Task: estimate the r²SCAN result for Ca2Au2Sn3 (C2/m).
Answer: volume 24.8 Å³/atom

Q: What does r²SCAN give for Pd3Cu2Au3 (Pmmm)?
A: The volume is 15.1 Å³/atom.

Task: estimate the r2SCAN+rVV10 result for CuHgZrI6 (Cm).
Answer: volume 37.3 Å³/atom

Task: estimate the r2SCAN+U result for Mn2CrO6 (P-31m).
Answer: volume 9.2 Å³/atom